We ran rev-vdW-DF2 on ScBN2 (No. 187) (using the AlBN2 cell parameters) and found that its electronic density of states near the Fermi level (within about 0.2 eV) is 0.461 states/eV per atom and its mean Fermi velocity ⟨vF⟩ is 2.412 10⁵ m/s.
When TiPd2Ir (No. 225) is calculated with MS2, the electronic density of states near the Fermi level (within about 0.2 eV) is 0.864 states/eV per atom and the mean Fermi velocity ⟨vF⟩ is 2.828 10⁵ m/s.
We ran WC on WMo (No. 166) (at 12 GPa) and found that its electronic density of states near the Fermi level (within about 0.2 eV) is 0.747 states/eV per atom and its mean Fermi velocity ⟨vF⟩ is 7.060 10⁵ m/s.
When CuPt-type Ga2AsSb is calculated with DFT-LDA (remark: doubtful), the electronic density of states near the Fermi level (within about 0.2 eV) is 0.021 states/eV per atom.
When TaNbV2N4 (No. 25) ((001) biaxial strain, ε = +1%) is calculated with GGA-PBE (remark: doubtful), the electronic density of states near the Fermi level (within about 0.2 eV) is 0.117 states/eV per atom.
When IrV3O6 (R3m) (+3% biaxial strain in the (0001) plane, other dimensions held) is calculated with GGA-PBE, the electronic density of states near the Fermi level (within about 0.2 eV) is 0.597 states/eV per atom, the strain energy is 29.98 meV per atom and the half-trace of the in-plane stress tensor (compression negative) is 7.323 GPa.
We ran r2SCAN+D4 on LuS2 (No. 129) and found that its electronic density of states near the Fermi level (within about 0.2 eV) is 0.127 states/eV per atom.
We ran rev-vdW-DF2 on HfReS2Se2 (No. 156) and found that its electronic density of states near the Fermi level (within about 0.2 eV) is 0.541 states/eV per atom.
We ran GGA-PBE on Na2Nb2O3Te3 (No. 160) (remark: doubtful) and found that its electronic density of states near the Fermi level (within about 0.2 eV) is 0.370 states/eV per atom.
When CoPt2Cu (R3m) is calculated with AM05, the electronic density of states near the Fermi level (within about 0.2 eV) is 0.839 states/eV per atom, the mean Fermi velocity ⟨vF⟩ is 4.154 10⁵ m/s, the near-EF spin polarization is -50.51 % and the largest single-site spin moment (m_max) is 1.917 μ_B.
We ran GGA-PBEsol on CdCo2SiO6 (No. 164) and found that its electronic density of states near the Fermi level (within about 0.2 eV) is 0.520 states/eV per atom.
When W7Mo (No. 115) is calculated with GGA-PBEsol (remark: doubtful), the electronic density of states near the Fermi level (within about 0.2 eV) is 0.399 states/eV per atom.